[r2SCAN+SOC] Ba2Mg4InGa3 [P-4m2], Zn substituting for In, 1 in 4: density of states within about 0.4 eV of the Fermi level = 0.598 states/eV per atom
[DFT (PBEsol)] MgTl2CoF6 (magnesium thallium cobalt fluoride) [Fm-3m], Pb incorporated on the Tl sublattice, 1 of 6 replaced: density of states within about 0.4 eV of the Fermi level = 0.351 states/eV per atom, spin polarisation near the Fermi level = -99.99 %, net spin moment of the cell = 8 μB, largest spin moment on one atom = 2.398 μB
[DFT (PBEsol)] Ti-Mo-Ru compound Ti3MoRu2 [P4/mmm], Ag incorporated on the Ru sublattice, 1 of 8 replaced: density of states within about 0.4 eV of the Fermi level = 0.688 states/eV per atom
[r2SCAN+SOC] CaHf3N4 [P63/mmc], Zr substituting for Hf (site 1 of 2), 16.7% Zr: density of states within about 0.4 eV of the Fermi level = 0.224 states/eV per atom
[DFT (PBEsol)] La2InGe2 (lanthanum indium germanide) [P4/mbm]: density of states within about 0.4 eV of the Fermi level = 0.486 states/eV per atom, shear modulus (Hill average) = 35.29 GPa, Young's modulus (Hill average) = 89.42 GPa, elastic constant C11 = 81.57 GPa, elastic constant C12 = 42.99 GPa, elastic constant C13 = 57.25 GPa
[OFR2] PdNiGe2 (palladium nickel germanide) [P21/m], Ga incorporated on the Ge sublattice (8-fold site), Ga doping level: 25%: density of states within about 0.4 eV of the Fermi level = 0.302 states/eV per atom
[hybrid DFT (HSE06)] Sc4Y2Ge3O2 [I4/mmm], neutral missing Ge atom (9-fold site), 33 atoms/cell: density of states within about 0.4 eV of the Fermi level = 0.462 states/eV per atom
[DFT (PBEsol)] Mo-Co-Ag compound Mo6CoAg [Pm-3], In incorporated on the Ag sublattice, 1 of 4 replaced: density of states within about 0.4 eV of the Fermi level = 1.025 states/eV per atom, spin polarisation near the Fermi level = -10.96 %, largest spin moment on one atom = 0.772 μB
[hybrid DFT (HSE06)] Mg-Ir-Pt-Al compound Mg4IrPtAl2 [P-6m2]: density of states within about 0.4 eV of the Fermi level = 0.396 states/eV per atom
[hybrid DFT (HSE06)] Ti-Al compound Ti7Al [Fm-3m], neutral missing Ti atom (next to 2 Al and 10 Ti), 32 atoms/cell: density of states within about 0.4 eV of the Fermi level = 0.959 states/eV per atom
[r2SCAN+D3(BJ)] Sc2C (scandium carbide) [P-3m1], O incorporated on the C sublattice, 1 of 9 replaced: density of states within about 0.4 eV of the Fermi level = 0.769 states/eV per atom
[hybrid DFT (HSE06)] SrLaRh2N2 (strontium lanthanum rhodium nitride) [P-4m2], neutral missing Sr atom, 24 atoms/cell (remark: doubtful): density of states within about 0.4 eV of the Fermi level = 0.286 states/eV per atom
[r2SCAN+rVV10] TiMo2NbSe8 (titanium molybdenum niobium selenide) [Pmm2], neutral missing Se atom (next to 2 Mo and 1 Ti), 24 atoms/cell: density of states within about 0.4 eV of the Fermi level = 0.466 states/eV per atom
[DFT (PBEsol)] ordered Hf0.25Zr0.75Sb0.5As0.5 [P3m1], Ge incorporated on the As sublattice (next to 6 Zr), 1 of 8 replaced: density of states within about 0.4 eV of the Fermi level = 0.347 states/eV per atom
[DFT (PBEsol)] Th-Pd-In compound Th2Pd2In [P4/mbm], neutral Th on the In site, 30 atoms/cell: density of states within about 0.4 eV of the Fermi level = 0.808 states/eV per atom
[SCAN] Ni-Cu-In compound Ni4Cu3In3 [P-3m1]: density of states within about 0.4 eV of the Fermi level = 0.560 states/eV per atom
[DFT (r2SCAN)] Ba-Mg-Au-Ga compound BaMgAu2Ga [I-4m2], Ag incorporated on the Au sublattice, 1 of 10 replaced: density of states within about 0.4 eV of the Fermi level = 0.512 states/eV per atom
[DFT (PBEsol)] LaPtGaN (lanthanum platinum gallium nitride) [P4/nmm]: density of states within about 0.4 eV of the Fermi level = 0.342 states/eV per atom
[DFT (PBEsol)] Nb2Ni3Si (niobium nickel silicide) [R-3m]: density of states within about 0.4 eV of the Fermi level = 1.219 states/eV per atom
[DFT (r2SCAN)] Pt-Pd-Al compound PtPd2Al [Fmmm], neutral Pt on the Al site, 32 atoms/cell: density of states within about 0.4 eV of the Fermi level = 0.695 states/eV per atom
[r2SCAN+rVV10] Ni-Au compound NiAu3 [I4/mmm], Pd incorporated on the Au sublattice (site 3 of 3), Pd doping level: 3.33% (remark: doubtful): density of states within about 0.4 eV of the Fermi level = 0.783 states/eV per atom
[hybrid DFT (HSE06)] HfRu3C [Pm-3m], F substituting for C, 1 in 8: density of states within about 0.4 eV of the Fermi level = 0.403 states/eV per atom
[DFT (r2SCAN)] Ga2Co2Ir2FeMn [P-4m2], vanadium incorporated on the Mn sublattice, 1 of 4 replaced: density of states within about 0.4 eV of the Fermi level = 0.319 states/eV per atom, spin polarisation near the Fermi level = 30.17 %, net spin moment of the cell = 34.53 μB, largest spin moment on one atom = 3.570 μB
[DFT (PBEsol)] EuPtSi (europium platinum silicide) [P213], neutral Eu on the Pt site, 24 atoms/cell: density of states within about 0.4 eV of the Fermi level = 2.198 states/eV per atom, spin polarisation near the Fermi level = 82.69 %, net spin moment of the cell = 62.84 μB, largest spin moment on one atom = 6.796 μB